Rb$_{3}$La$_{2}$AuS$_{4}$ [R-3m, no. 166] was studied in hybrid DFT (HSE06), where its theoretical direct band gap equals 2.88 eV and its theoretical E$_{gap}$ with SO coupling equals 2.73 eV.